First-principles data

Within DFT-r2SCAN, NbPt$_3$ (Pmmn) (after r2SCAN structural relaxation, unit cell with a < c < b) is found to have a product ρλ of resistivity and mean free path (constant mean free path, along a) of 12.7 ×10⁻¹⁶ Ω m², a product ρλ of resistivity and mean free path (constant mean free path, along b) of 11.9 ×10⁻¹⁶ Ω m², a product ρλ of resistivity and mean free path (constant mean free path, along c) of 26.6 ×10⁻¹⁶ Ω m² and a product ρλ of resistivity and mean free path (constant mean free path, from the conductivity's mean over directions) of 14.9 ×10⁻¹⁶ Ω m².
the gas-phase dissociation GeMe2(OH)2 → GeMe(OH)2 + CH3 was studied in B2GP-PLYP-D3(BJ)//ωB97X-D3(BJ) (remark: not checked against measurements), where its bond dissociation energy at 0 K equals 3.39 eV.
The reaction BH3(g) + H* → BH2* + H2(g) (exchange with a surface group; the two bonds swap partners) at a surface Si atom on hydrogen-passivated silicon (001) 2×1 surface with one buried P atom just under the reaction site (A = 2.36 nm² per surface cell) was studied in r2SCAN+rVV10 (remark: not checked against measurements; a higher saddle may lie on the way; a state may be no true minimum; the saddle covers only a later part of the step), where its reverse barrier (from the adsorbed products) equals 0.15 eV.
the dissociation of adsorbed CHC(CH)NCH into adsorbed CHCCH and HCN on the Si-terminated CoSi$_2$(111) surface was studied in rev-vdW-DF2 (remark: not checked against measurements), where its reaction energy (each species adsorbed separately) equals 0.17 eV.
Within DFT-r2SCAN, the point defect Re$_\text{Hf}$ in monoclinic hafnium dioxide (P2$_1$/c) (total magnetization (μB): 2 for q = +1, 3 for q = 0) (remark: a lower electronic state was found; such barriers missed their lab check, and real ones can be far lower) is found to have a Marcus capture barrier (electron capture at charge +1) of 0.10 eV.
the gas-phase reaction In(NEtMe)3 + HF → InF(NEtMe)2 + HNEtMe was studied in PBE0-D3(BJ) (remark: not checked against measurements), where its reaction enthalpy at 298 K equals -68.8 kJ/mol and its reaction entropy at 298 K and 1 bar equals 49 J/(mol K).
A Ga atom (bonded to 5 O; 3.58 Å from the defect) at an O vacancy holding two H (charge +2; as one H on metal and a hydroxyl; the missing O was bonded to 1 Ga and 3 Zn; nearest metals Zn at 1.8 Å, Zn at 1.9 Å, Zn at 2.1 Å, Ga at 2.4 Å and In at 3.4 Å) in amorphous InGaZnO_x (In/Ga/Zn molar ratio 1/2/1) was studied in DFT-r2SCAN (remark: not checked against measurements; a learned potential made the glass; without the cell's charged background, about 0.2 eV higher per unit of positive charge; with the core hole its sign may differ), where its initial-state Ga 1s binding-energy shift (relative to its element's mean in the defect-free film) equals -0.15 eV and its initial-state Ga 1s binding-energy shift (relative to the same atom without the defect) equals 0.14 eV.
The point defect Fe$_\text{Si}$ in diamond cubic elemental silicon (charge +1, spin 3/2, about Cs symmetry, nucleus: Si with 3 Si at 2.32 to 2.37 Å and 1 Fe at 2.39 Å, 2.39 Å from the atom with the most spin, mean of 2 alike) was studied in DD-PBE0 on HSE06 geometries (remark: not fully relaxed; may be spin-contaminated; not a gapped ground state in this method; sensitive to the k-mesh; rough, as it's sensitive to the k-mesh; the isotropic part lacks core polarization), where its isotropic ²⁹Si hyperfine coupling a equals 23.4 MHz and its axial ²⁹Si hyperfine coupling b (A∥ = a + 2b) equals 3.97 MHz.